Calculated properties

Within RPBE//rev-vdW-DF2, PF2* dissociation to PF* + F* at the (211) surface of rhodium is found to have an E_a from the adsorbed reactant of 0.66 eV.
the bond-breaking step that turns adsorbed CoH(PF3) into adsorbed Co(PF3) plus hydrogen adatom on Co/Si-terminated CoSi(100) was studied in r2SCAN+rVV10//rev-vdW-DF2 (remark: the same calculation in rev-vdW-DF2 missed its lab check; the slab's lower magnetic state isn't used), where its E_a from the adsorbed reactant equals 0.54 eV.
Within RPBE//rev-vdW-DF2, the reaction TiCl* → Ti* + Cl* on Si-terminated C54-TiSi2(111) precovered with 8.8 Si per nm² (surface cell area 1.36 nm²) is found to have an E_a from the adsorbed reactant of 1.06 eV, a reverse activation barrier from the separately adsorbed products of 0.22 eV and a transition-state energy relative to that on the clean surface, both referenced to the gas phase of -0.34 eV.
Within rev-vdW-DF2, the surface dissociation step B2(ad) → 2 B(ad) on iridium(111) (remark: this method missed its lab check) is found to have an E_a from the adsorbed reactant of 0.72 eV.
Within rev-vdW-DF2, the reaction Cu(dmap)2* → Cu(CH3N(CH3)CH2CH(CH2)O)(dmap)* + H* on Al-terminated θ-CuAl2(001) precovered with 21.9 Cu per nm² (1.83 nm² cell, dmap: 1-dimethylamino-2-propoxide) (remark: this method missed its lab check on clean surfaces' barriers; the surface itself rearranges; a bond is so stretched that an adsorbate may be little more than its pieces; the layer has a lower arrangement that the search missed; the barrier may be far too high, as the path may not begin at the reactant's lowest pose; the layer rearranges into a lower form than its reference; the layer is metastable) is found to have an E_a from the adsorbed reactant of 1.94 eV.
the reaction CH2CHCH* → CHCHCH* + H* on Ni(111) was studied in RPBE//rev-vdW-DF2, where its E_a from the adsorbed reactant equals 0.51 eV.
the surface reaction SiCl2I* → SiCl2* + I* on the Si-terminated MnP-type RhSi(011) surface (axes b < a < c) was studied in RPBE//rev-vdW-DF2, where its E_a from the adsorbed reactant equals 0.03 eV.
Within r2SCAN+rVV10//rev-vdW-DF2, the reaction Al(CH3)2F* → Al(CH3)F* + CH3* on Al-terminated Al3Ta(110) (remark: the same calculation in rev-vdW-DF2 missed its lab check; the saddle has no imaginary mode on a rigid slab) is found to have an E_a from the adsorbed reactant of 0.52 eV and an E_TS − E(gas-phase reactant) of -1.31 eV.